gallium sulfide (Ga₂S₃) in R-3m, No. 166 | HSE06+D3 | calculated direct band gap: 1.41 eV | mass per unit volume: 4.33 g/cc | E_hull (compound itself excluded from the hull): 124 meV per atom; vs observed: Ga2S3 (Cc): band gap = 3.4 eV; Ga2S3 (β): density = 3.63 g/cm³ (300 K)
Pb4ZrTi3O12 in I4mm | r2SCANh, of the electrons alone, at long wavelengths | optical anisotropy Δn: 0.051 | refractive index n: 2.362